## gaseous Si(tBu)F3, name: (tert-butyl)trifluorosilane
binary-encounter-Bethe (BEB) theory on Hartree-Fock orbitals with an ωB97M-V threshold results
remark: this method missed its lab check
peak value of the total electron ionisation cross-section Q_ion: 14.6 Å²

## gaseous SnMe2Br, name: bromodimethyltin
binary-encounter-Bethe (BEB) theory on Hartree-Fock orbitals with an ωB97M-V threshold results
remark: this method missed its lab check
peak value of the total electron ionisation cross-section Q_ion: 14.1 Å²

## gaseous Sn(NH2)4, name: tetraamidotin
binary-encounter-Bethe (BEB) theory on Hartree-Fock orbitals with an ωB97M-V threshold results
remark: this method missed its lab check
peak value of the total electron ionisation cross-section Q_ion: 13.9 Å²

## gaseous InHF, name: fluorohydridoindium
binary-encounter-Bethe (BEB) theory on Hartree-Fock orbitals with an ωB97M-V threshold results
remark: this method missed its lab check
peak value of the total electron ionisation cross-section Q_ion: 5.29 Å²

## gaseous AlMe(NMe3), name: methyl(trimethylamine)aluminium
binary-encounter-Bethe (BEB) theory on Hartree-Fock orbitals with an ωB97M-V threshold results
remark: this method missed its lab check
peak value of the total electron ionisation cross-section Q_ion: 17.5 Å²

## gaseous SiEt4, name: tetraethylsilane
binary-encounter-Bethe (BEB) theory on Hartree-Fock orbitals with an ωB97M-V threshold results
remark: this method missed its lab check
peak value of the total electron ionisation cross-section Q_ion: 25.9 Å²

## gaseous GaMe2(CF3), name: dimethyl(trifluoromethyl)gallium
binary-encounter-Bethe (BEB) theory on Hartree-Fock orbitals with an ωB97M-V threshold results
remark: this method missed its lab check
peak value of the total electron ionisation cross-section Q_ion: 12.5 Å²

## gaseous SbCl3(NHMe2), name: trichloro(dimethylamine)antimony
binary-encounter-Bethe (BEB) theory on Hartree-Fock orbitals with an ωB97M-V threshold results
remark: this method missed its lab check
peak value of the total electron ionisation cross-section Q_ion: 21.0 Å²

## gaseous AlH2(NHtBu), name: (tert-butylamido)dihydridoaluminium
binary-encounter-Bethe (BEB) theory on Hartree-Fock orbitals with an ωB97M-V threshold results
remark: this method missed its lab check
peak value of the total electron ionisation cross-section Q_ion: 16.5 Å²

## gaseous GaEt2, name: diethylgallium
binary-encounter-Bethe (BEB) theory on Hartree-Fock orbitals with an ωB97M-V threshold results
remark: this method missed its lab check
peak value of the total electron ionisation cross-section Q_ion: 14.8 Å²

## gaseous GaEt2Cl, name: chlorodiethylgallium
binary-encounter-Bethe (BEB) theory on Hartree-Fock orbitals with an ωB97M-V threshold results
remark: this method missed its lab check
peak value of the total electron ionisation cross-section Q_ion: 17.2 Å²

## gaseous Sn(NHMe)(NEtMe), name: (ethylmethylamido)(methylamido)tin
binary-encounter-Bethe (BEB) theory on Hartree-Fock orbitals with an ωB97M-V threshold results
remark: this method missed its lab check
peak value of the total electron ionisation cross-section Q_ion: 20.0 Å²

## gaseous SiH2(NHMe2), name: (dimethylamine)dihydridosilicon
binary-encounter-Bethe (BEB) theory on G0W0 levels//ωB97X-D3(BJ) results
remark: this method missed its lab check
peak value of the total electron ionisation cross-section Q_ion: 13.8 Å²

## gaseous AuCl(CO), name: carbonylchlorogold
binary-encounter-Bethe (BEB) theory on G0W0 levels//ωB97X-D3(BJ) results
remark: not checked against measurements
peak value of the total electron ionisation cross-section Q_ion: 12.3 Å²
incident electron energy at maximum ionization cross section: 78 eV

## gaseous La(allyl)3, name: tris(allyl)lanthanum
binary-encounter-Bethe (BEB) theory on G0W0 levels//ωB97X-D3(BJ) results
remark: not checked against measurements
peak value of the total electron ionisation cross-section Q_ion: 32.1 Å²
incident electron energy at maximum ionization cross section: 67 eV

## gaseous SeO2F2, name: difluorodioxoselenium
binary-encounter-Bethe (BEB) theory on G0W0 levels//ωB97X-D3(BJ) results
remark: this method missed its lab check
peak value of the total electron ionisation cross-section Q_ion: 7.87 Å²

## gaseous GeMeBr2, name: dibromo(methyl)germanium
binary-encounter-Bethe (BEB) theory on Hartree-Fock orbitals with an ωB97M-V threshold results
remark: this method missed its lab check
peak value of the total electron ionisation cross-section Q_ion: 14.0 Å²

## gaseous GaHI, name: hydridoiodogallium
binary-encounter-Bethe (BEB) theory on Hartree-Fock orbitals with an ωB97M-V threshold results
remark: this method missed its lab check
peak value of the total electron ionisation cross-section Q_ion: 9.11 Å²

## gaseous Nb(SH)2, name: bis(sulfanyl)niobium
binary-encounter-Bethe (BEB) theory on G0W0 levels//ωB97X-D3(BJ) results
remark: not checked against measurements
peak value of the total electron ionisation cross-section Q_ion: 15.1 Å²
incident electron energy at maximum ionization cross section: 59 eV

## gaseous RuBr2(CO), name: dibromo(carbonyl)ruthenium
binary-encounter-Bethe (BEB) theory on G0W0 levels//ωB97X-D3(BJ) results
remark: not checked against measurements
peak value of the total electron ionisation cross-section Q_ion: 17.0 Å²
incident electron energy at maximum ionization cross section: 70 eV

## gaseous SiF3(SMe), name: trifluoro(methanethiolato)silane
binary-encounter-Bethe (BEB) theory on G0W0 levels//ωB97X-D3(BJ) results
remark: this method missed its lab check
peak value of the total electron ionisation cross-section Q_ion: 11.8 Å²

## gaseous CMe2, name: dimethylcarbon
binary-encounter-Bethe (BEB) theory on G0W0 levels//ωB97X-D3(BJ) results
remark: this method missed its lab check; a ground state's spin is unsure
peak value of the total electron ionisation cross-section Q_ion: 8.70 Å²

## gaseous AlH2Me, name: dihydrido(methyl)aluminium
binary-encounter-Bethe (BEB) theory on G0W0 levels//ωB97X-D3(BJ) results
remark: this method missed its lab check
peak value of the total electron ionisation cross-section Q_ion: 7.44 Å²

## gaseous P(OMe)2, name: dimethoxophosphorus
binary-encounter-Bethe (BEB) theory on Hartree-Fock orbitals with an ωB97M-V threshold results
remark: this method missed its lab check
peak value of the total electron ionisation cross-section Q_ion: 11.4 Å²

## gaseous GaCl(NH2)2, name: diamidochlorogallium
binary-encounter-Bethe (BEB) theory on G0W0 levels//ωB97X-D3(BJ) results
remark: this method missed its lab check
peak value of the total electron ionisation cross-section Q_ion: 11.6 Å²

## gaseous Sc(iPr)Cl2, name: dichloro(isopropyl)scandium
binary-encounter-Bethe (BEB) theory on G0W0 levels//ωB97X-D3(BJ) results
remark: not checked against measurements
peak value of the total electron ionisation cross-section Q_ion: 19.6 Å²
incident electron energy at maximum ionization cross section: 70 eV

## gaseous In(tBu)2, name: bis(tert-butyl)indium
binary-encounter-Bethe (BEB) theory on G0W0 levels//ωB97X-D3(BJ) results
remark: this method missed its lab check
peak value of the total electron ionisation cross-section Q_ion: 29.5 Å²

## gaseous YOF, name: fluorooxoyttrium
binary-encounter-Bethe (BEB) theory on G0W0 levels//ωB97X-D3(BJ) results
remark: not checked against measurements
peak value of the total electron ionisation cross-section Q_ion: 8.53 Å²
incident electron energy at maximum ionization cross section: 85 eV

## gaseous GaMe2(OCH2CF3), name: dimethyl(2,2,2-trifluoroethoxo)gallium
binary-encounter-Bethe (BEB) theory on G0W0 levels//ωB97X-D3(BJ) results
remark: this method missed its lab check
peak value of the total electron ionisation cross-section Q_ion: 18.2 Å²